Calculated properties

zinc-blende InP in F-43m by r²SCAN+rVV10 → incompressibility 71 GPa; vs measured: bulk modulus = 72 GPa (zincblende)
ZrMoO4 in I4_1/amd, #141 by r²SCAN+U → incompressibility 271 GPa